Calculated properties

formula; space group; method; result
monoclinic gallium(III) telluride (Ga₂Te₃); Cc, monoclinic; HSE06; mean Te–neighbor distance (2 nearest neighbors) 2.636 Å
triclinic Cs₂V₂TeSSe₄; P1, triclinic; r²SCAN; mean Te–neighbor distance (2 nearest neighbors) 2.558 Å
monoclinic BaIn₂Te₂Se₂; C2, monoclinic; HSE06; "mean Te–neighbor distance (2 nearest neighbors) 2.797 Å; mean Se–neighbor distance (2 nearest neighbors) 2.618 Å"